Calculated properties

cubic Fe₂NiV [F4̄3m] / r²SCAN / highest magnetic moment on any atom 2.93 Bohr magnetons / saturation magnetisation μ_0M_s 0.80 T / absolute spin polarisation at the Fermi level 31 %
elpasolite AgBiBr₆Cs₂ / r²SCAN / average volume per atom 36.5 Å³ per atom
monoclinic LaO₃Y [Cm] / a learned potential / energy above this phase of the lowest-lying other polymorph found by crystal structure prediction (both optimised with a machine-learned force field) -17 meV/atom
SrZr(BO3)2 [R-3] / r2SCAN+rVV10 / shear modulus μ 49 GPa / E 129 GPa
CsMnFeF6 [P41] / r²SCAN / average volume per atom 16.1 Å³ per atom
orthorhombic Al₂EuLaO₆ [Imm2] / r²SCAN / formation energy per atom -3.44 eV per atom
monoclinic KS₄ScSn [P2₁/m] / GGA-PBE / formation energy per atom -1.21 eV per atom
cubic MnRu [Pm3̄m] / r²SCAN / highest magnetic moment on any atom 3.41 Bohr magnetons / saturation magnetisation μ_0M_s 1.37 T / absolute spin polarisation at the Fermi level 62 % / magnetic energy difference ΔE = E_other − E_FM (lowest-energy other order) 28 meV per magnetic atom
orthorhombic BMoSi₂Ti₄ [Fmmm] / r²SCAN / highest magnetic moment on any atom 0.15 Bohr magnetons / saturation magnetisation μ_0M_s 0.06 T / absolute spin polarisation at the Fermi level 9 % / magnetic energy difference ΔE = E_other − E_FM (lowest-energy other order) 5 meV per magnetic atom
cubic GaNb₇ [Im3̄m] / GGA-PBE / average volume per atom 17.8 Å³ per atom
Be3P4O13 [P1] / r²SCAN / high-frequency dielectric constant ε_∞ (r2SCAN) 2.32
tetragonal Ni₂Sb₂ScV [I4̄2d] / r²SCAN / average volume per atom 17.9 Å³ per atom
rhombohedral HgO₂Sr [R3̄m] / HSE06 / net spin moment 0.00 μB/atom
tetragonal NiO₆W₂ [P4₂/mnm] / HSE06 / calculated VBM–CBM gap 1.55 eV
cubic TaZn [Fd3̄m] / r²SCAN / formation energy per atom -0.03 eV per atom
foordite Nb₂O₆Sn / HSE06 / formation energy per atom -2.43 eV per atom
rhombohedral Ga₄Se₄SnTe [R3m] / r2SCAN+rVV10 / theoretical density 5.15 g/cm^3 / energy above the lowest-energy combination of other phases 51 meV/atom / E_coh per atom 3.44 eV per atom
Ca2AuSb [Pnma] / r2SCAN+rVV10 / formation energy per atom -1.00 eV per atom
Rb2LiNbS4 [Fddd] / r2SCAN+rVV10 / theoretical density 2.88 g/cm^3 / energy above the lowest-energy combination of other phases 9 meV/atom / E_coh per atom 4.23 eV per atom
monoclinic Br₃CrCs [C2/c] / GGA-PBE / net spin moment 0.00 μB/atom
rock-salt CTi / r²SCAN / formation energy per atom -0.96 eV per atom; vs expt.: formation enthalpy -183.5 kJ/mol, or -0.9509 eV/atom (298 K)
cubic GaLi₂Pt [F4̄3m] / r²SCAN / formation energy per atom -0.69 eV per atom
Rb2TlAsI6 [Fm-3m] / HSE06 / calculated minimum direct band gap 1.14 eV
SrMn2N2 [I4/mmm] / r²SCAN / formation energy per atom -0.64 eV per atom
monoclinic F₂GaHO [Cc] / r2SCAN+rVV10 / bulk modulus B_0 81 GPa
Ti2Be2Al [Cmmm] / r²SCAN / average volume per atom 13.1 Å³ per atom
cubic Cs₂F₆LuNa [Fm3̄m] / DD-r2SCANH with spin-orbit coupling / calculated VBM–CBM gap 12.28 eV
monoclinic CuH₄Mn₂O₁₀Sb₂ [P2₁/c] / PBE0 / formation energy per atom -1.35 eV per atom
orthorhombic Cl₄KMo [Cmc2₁] / r2SCAN+U+rVV10 / net spin moment 0.00 μB/atom
ZrCrAl [Cmcm] / r²SCAN / formation energy per atom -0.30 eV per atom
tetragonal Ca₃PbSe₄ [P4/mmm] / vdW-DF-cx / calculated VBM–CBM gap 1.04 eV
hexagonal B₅CeRu₆ [P6̄] / r²SCAN / theoretical density 9.44 g/cm^3 / E_coh per atom 6.34 eV per atom / DOS at E_F 0.542 per eV per atom